When zinc-blende AlAs is calculated with PBEsol, the conduction-band effective mass is 0.31 m_e. In experiments on AlAs (F-43m), the electron mass is 0.35 m_e (zincblende, 300 K).
We ran LDA on CO2 (Pa-3) (+3% uniaxial strain along [110], other dimensions held) and found that its conduction-band effective mass is 1.58 m_e.